PBE0-D3(BJ)//ωB97X-D3(BJ) run on the reactant complex of the gas-phase oxidative addition CoCp(CO) + H2O → CoHCp(OH)(CO), triplet (remark: not checked against measurements) finished: ΔH(298 K) relative to separated reactants = -28.2 kJ mol⁻¹
LAK on r2SCAN geometries run on InGaZnO4 in a low-density amorphous state at 5.53 g/cm³, O atom (bonded to 2 Ga and 1 Zn; 3.98 Å from the defect) at an O vacancy (charge 0; the missing O was bonded to 2 In and 1 Ga; nearest metals In at 1.5 Å, Ga at 1.7 Å, In at 2.5 Å, Zn at 3.2 Å and In at 3.5 Å) (remark: such values missed their lab check; a learned potential made the glass) finished: C_Q (e²qQ/h) of ¹⁷O = 4.47 MHz
HSE06 ΔSCF on r2SCAN geometries run on zinc-blende Si0.5Ge0.5, pair made of the Si vacancy and Sn on the Ge site, an ordered alloy, charge -2, atom: Si with 3 Ge at 2.40 to 2.44 Å and 1 Sn at 2.74 Å, 2.3 Å from the defect (remark: such values missed their lab check; one k-point can split like atoms by about 0.3 eV; the frozen core may make Si's shifts 10 to 20% too large) finished: Si 2p core-level shift relative to the perfect crystal = -0.90 eV
r2SCAN run on β-Si3N4 (P63/m), Cr migration by the interstitial mechanism, path: the lowest for long-range travel along one line, charge +2 (remark: the supercell may bias an open shell's anisotropy; not checked against measurements) finished: dE_m/dε for in-plane biaxial strain, (001) plane (ε > 0 in tension) = -33 meV/%, lowest (signed) strain coefficient of the migration energy among orientations, under uniaxial tension along [100] = -41 meV/%, maximum strain derivative of the migration barrier over orientations, uniaxial stress along [100] (tensile strain positive) = 32 meV/%